DFT results

- TiV2SSe5 (No. 156): rev-vdW-DF2 density of electronic states g(E) within roughly 0.2 eV on either side of the Fermi level 0.497 states/eV per atom, spin polarisation near the Fermi level 2.99 %, largest local magnetic moment (spin contribution) 0.843 Bohr magnetons
- Fe4IrAl5 (P4/mmm), +0.8% biaxial strain in the (001) plane: MGGAC density of electronic states g(E) within roughly 0.2 eV on either side of the Fermi level 0.702 states/eV per atom, spin polarisation near the Fermi level -58.52 %, largest local magnetic moment (spin contribution) 2.302 Bohr magnetons
- TiNbGe2Si2 (No. 5), under uniaxial strain of -0.8% in the [010] direction: DFT-PBEsol density of electronic states g(E) within roughly 0.2 eV on either side of the Fermi level 0.280 states/eV per atom, strain energy per atom 0.972 meV atom⁻¹, σ_uniaxial (tensile > 0) -2.346 GPa
- Rh-Ni-Cu-Al compound RhNiCuAl2 (No. 156), pressurized to 3 GPa: DFT (r2SCAN) density of electronic states g(E) within roughly 0.2 eV on either side of the Fermi level 0.456 states/eV per atom